When the reaction Si-O + HBr → Si-Br + H-O of one molecule with one Si-O bond in Si27C18O45H54 supercell representing low-k OSG (SiCOH) with 2 terminal methyls per 3 Si (attack at Si bearing 3 O and 1 C, leaving O attached to 2 Si with a bond angle of 134°, at one 1.64 Å bond selected for a low-energy product) is calculated with r2SCAN+rVV10 (remark: the glass is a bond-switching model; rough, as the saddle's unstable mode wasn't resolved), the change in zero-point energy from the isolated gas molecule and empty glass to the transition state is 0.11 eV.
We ran r2SCAN+rVV10 on the reaction Si-H + NH3 → Si-NH2 + H2 of one molecule with one Si-H bond in amorphous SiCN:H with a hydrogen content of 39 at.% (simulation cell Si36N22C28H54) (at one 1.49 Å bond picked for a low product, with the attacked Si bonded to 1 H, 2 N and 1 C, and the leaving H to 1 Si) (remark: the glass is a bond-switching model; other bonds change too) and found that its change in zero-point energy from the isolated gas molecule and empty glass to the transition state is 0.02 eV.
When the reaction Si-H + H2S → Si-SH + H2 of one molecule with one Si-H bond in hydrogenated amorphous silicon nitride (SiN:H) with 20% H (modelled as Si44N62H26) (at one 1.48 Å bond picked for a low transition state, with the attacked Si bonded to 1 H and 3 N, and the leaving H to 1 Si) is calculated with r2SCAN+rVV10 (remark: the glass is a bond-switching model; other bonds change too), the change in zero-point energy from the isolated gas molecule and empty glass to the transition state is 0.02 eV and the change in zero-point energy on reaction, from the free gas and the empty glass to the reacted glass and the free by-product is -0.10 eV.
When the etch step (*O)3Si(OH) + HF(g) + HF(g) → (*O)2SiF(OH) + *OH + HF(g) (HF breaking the Si-O back bond, with a second HF as the proton's relay) on a-SiO2 (1.4 free OH nm⁻²) (four-coordinate Si site, Si-O = 1.62/1.63/1.65/1.66 Å in the initial state, 1.66 Å bond dissociates, 1.45 nm² periodic cell) is calculated with r2SCAN+rVV10 (remark: one patch of a glass that a learned potential made; one site of one small amorphous model; the surface is metastable, as it has a lower form), the vibrational zero-point correction to the saddle-point energy relative to the infinitely separated reactants is 0.09 eV and the change in zero-point energy from isolated reactants to isolated products is 0.12 eV.